First-principles data

We ran r2SCAN+rVV10, quasi-harmonic to first order on Cu4Mn13Al11Te32 (No. 81) and found that its vdW-corrected r2SCAN CLTE at T = 300 K, averaged over the three axes is 5.6 ppm/K, its mean linear CTE (300–1000 K, r2SCAN) is 6.1 ppm/K, its thermodynamic Gruneisen parameter γ_th at T = 300 K from the r2SCAN meta-GGA is 0.51 and its r2SCAN thermal pressure coefficient at 300 K is 0.67 MPa/K.
We ran r2SCAN+rVV10, quasi-harmonic to first order on nickel disulfide (NiS2) (No. 227) and found that its vdW-corrected r2SCAN CLTE at T = 300 K, averaged over the three axes is 4.7 ppm/K, its mean linear CTE (300–1000 K, r2SCAN) is 4.9 ppm/K, its thermodynamic Gruneisen parameter γ_th at T = 300 K from the r2SCAN meta-GGA is 0.43 and its r2SCAN thermal pressure coefficient at 300 K is 0.91 MPa/K.